a Si vacancy with added 3 H near the interface of HfO2/SiO2 on Si0.75Ge0.25(001) strained to Si (3.1 Å into the Si0.75Ge0.25 from interface 1, the upper (001) face of Si0.75Ge0.25 against SiO2) was studied in HSE (remark: one site in one model; the defect moves or rebonds away from this site; not checked against measurements), where its binding energy (positive if bound) relative to 3 free H atoms (Fermi level at mid-gap of Si0.75Ge0.25) equals 9.07 eV and its binding energy (positive if bound) relative to 3 free H atoms (Fermi level at the CBM of Si0.75Ge0.25) equals 8.41 eV.